We ran r2SCAN+rVV10 on (3-aminopropyl)triethoxysilane adsorbed on α-cristobalite SiO2(101) with 2.4 OSiMe3 and 2.4 OH per nm² (coverage 0.61 per nm², intact) (remark: not checked against measurements; one of several forms of this termination) and found that its ΔE_ads (negative means binding) is -1.43 eV.